r2SCAN meta-GGA run on Cu₆SbAsSe₈ (Amm2) finished: lattice constant a = 7.930 Å, unit cell dimension b = 7.943 Å, c-axis lattice parameter = 11.19 Å, calculated density = 5.697 g/cm³, mean NN distance = 2.408 Å, shortest As–neighbor distance in the first coordination shell = 2.478 Å
DFT-LDA run on KNaCl₂ (P3̄m1), (0001) in-plane biaxial strain of +1.5% finished: cell volume per atom = 24.4 Å^3/atom
r2SCAN meta-GGA run on In₂GeSiO₇ (Cm), (001) in-plane biaxial strain of -1.5% finished: lattice constant a = 6.557 Å, unit cell dimension b = 8.615 Å, c-axis lattice parameter = 4.896 Å, calculated density = 5.421 g/cm³, mean NN distance = 1.754 Å, shortest O–neighbor distance in the first coordination shell = 1.602 Å
RPBE+SOC run on Ru₃Si (Fm3̄m) finished: magnetic moment = 0.43 μB/atom
PET-OMAD-S (machine-learned potential) run on Co₂HfSi₂ (I4/mmm), +0.8% uniaxial strain parallel to [001] finished: total energy per atom referenced to zero strain = 0.631 meV/atom, uniaxial tensile stress (negative in compression) = 1.924 GPa
DFT (PBE) run on YOs₃AlSi (P6₃/mmc) finished: calculated density = 11.78 g/cm³, mean NN distance = 2.617 Å, lattice constant a = 5.453 Å, c-axis lattice parameter = 7.823 Å, Os-site bond length averaged over the 8 nearest neighbours = 2.618 Å
DFT (PBE) run on Pb₂BiTaO₆ (R3̄), -1% uniaxial strain parallel to [112̄0] finished: lattice constant a = 6.160 Å, c-axis lattice parameter = 14.25 Å, calculated density = 9.652 g/cm³, mean NN distance = 2.158 Å, shortest O–neighbor distance in the first coordination shell = 2.011 Å, longest O bond length in the first coordination shell = 2.019 Å
DFT (PBEsol) run on HfZrSe₄, 2D form (remark: without LO-TO splitting) finished: ω_max(Γ) = 246 cm^-1